Simulation summary

isolated Si adatom on Ag(110) by r2SCAN+rVV10 => minimum adatom–Ag distance at the TS of the lowest-barrier hop 2.42 Å, adatom height at the transition state of the easiest hop, relative to the clean surface's outermost atom 0.90 Å, Bader charge at the saddle point of the lowest-barrier hop 0.21 e, absolute Hirshfeld spin moment of the adatom at the saddle point of the easiest hop 0.00 Bohr magnetons